DFT results

layered hexagonal (flat-constrained) AlN anion-doped with O on 6.25% of anion sites and charge-compensated by vacancies on 2.08% of cation sites, clamped to the wurtzite phase's (0001) plane at +2% biaxial strain, Al47N45O3 cell by HSE06 on r²SCAN+rVV10 geometries (remark: not checked against measurements) => relative energy (wurtzite film = 0) 260.3 meV per formula unit
planar-constrained hexagonal h-AlN with 8.33% of the cations replaced by Zn and 8.33% by Ti, film constrained in plane to the (0001) net of the wurtzite phase, equibiaxial strain +3%, alloy modeled by one Al₄₀Zn₄Ti₄N₄₈ SQS by DFT (r2SCAN) (remark: not checked against measurements) => relative energy (wurtzite film = 0) 169.8 meV per formula unit
ZnO:Cd (25 cat%), layered hexagonal structure with the layers fixed flat, film constrained in plane to the (0001) net of the wurtzite phase, equibiaxial strain 0%, alloy modeled by one Zn₃₆Cd₁₂O₄₈ SQS by DFT (r2SCAN) (remark: not checked against measurements) => relative energy (wurtzite film = 0) 226.7 meV per formula unit
planar-constrained hexagonal h-GaN with 16.7% of the cations replaced by Zn and 16.7% by Hf, film constrained in plane to the (0001) net of the wurtzite phase, equibiaxial strain -2%, alloy modeled by one Ga₃₂Zn₈Hf₈N₄₈ SQS by DFT (LDA) (remark: not checked against measurements) => relative energy (wurtzite film = 0) 473.1 meV per formula unit
layered hexagonal (held flat) GaN with Lu on 33.3% of the cation sites, clamped to the wurtzite phase's (0001) plane at -1% biaxial strain, one quasi-random Ga32Lu16N48 cell by r²SCAN+rVV10 (remark: not checked against measurements) => relative energy (wurtzite film = 0) 395.4 meV per formula unit
layered hexagonal (held flat) ZnO with Be on 25% of the cation sites, clamped to the wurtzite phase's (0001) plane at +2% biaxial strain, one quasi-random Zn36Be12O48 cell by r²SCAN+rVV10 (remark: not checked against measurements) => relative energy (wurtzite film = 0) 179.9 meV per formula unit
layered hexagonal Al₀.₇₅Sc₀.₂₅N, held flat, with Zr substituted on 6.25% of cation sites and 2.08% of cation sites left vacant for charge compensation, film constrained in plane to the (0001) net of the wurtzite phase, equibiaxial strain 0%, alloy modeled by one Al₃₂Sc₁₂Zr₃N₄₈ SQS by DFT (r2SCAN) (remark: not checked against measurements) => relative energy (wurtzite film = 0) 209.2 meV per formula unit
ZnO:Be (8.33 cat%), layered hexagonal structure with the layers fixed flat, film constrained in plane to the (0001) net of the wurtzite phase, equibiaxial strain -2%, alloy modeled by one Zn₄₄Be₄O₄₈ SQS by HSE06 on r²SCAN+rVV10 geometries (remark: not checked against measurements) => relative energy (wurtzite film = 0) 328.4 meV per formula unit
planar-constrained hexagonal h-AlN with 16.7% of the cations replaced by Mg and 16.7% by Ti, film constrained in plane to the (0001) net of the wurtzite phase, equibiaxial strain -2%, alloy modeled by one Al₃₂Mg₈Ti₈N₄₈ SQS by DFT (r2SCAN) (remark: not checked against measurements) => relative energy (wurtzite film = 0) 415.4 meV per formula unit
planar-constrained hexagonal h-AlN with 8.33% of the cations replaced by Zn and 8.33% by Zr, film constrained in plane to the (0001) net of the wurtzite phase, equibiaxial strain -3%, alloy modeled by one Al₄₀Zn₄Zr₄N₄₈ SQS by HSE06 on r²SCAN+rVV10 geometries (remark: not checked against measurements) => relative energy (wurtzite film = 0) 576.4 meV per formula unit
planar-constrained hexagonal h-GaN with 8.33% of the cations replaced by Ca and 8.33% by Ti, film constrained in plane to the (0001) net of the wurtzite phase, equibiaxial strain +2%, alloy modeled by one Ga₄₀Ca₄Ti₄N₄₈ SQS by HSE06 on r²SCAN+rVV10 geometries (remark: not checked against measurements) => relative energy (wurtzite film = 0) 371.5 meV per formula unit
planar-constrained hexagonal h-GaN with 8.33% of the cations replaced by Mg and 8.33% by Zr, film constrained in plane to the (0001) net of the wurtzite phase, equibiaxial strain -2%, alloy modeled by one Ga₄₀Mg₄Zr₄N₄₈ SQS by HSE06 on r²SCAN+rVV10 geometries (remark: not checked against measurements) => relative energy (wurtzite film = 0) 537.9 meV per formula unit